First-principles data

1. tetragonal FeCo3Zn4 in #123: OFR2 density of states within about 0.2 eV of the Fermi energy 0.625 states/eV per atom, spin polarisation in the vicinity of the Fermi level -56.27 %, maximum spin magnetic moment on a single atom 2.448 Bohr magnetons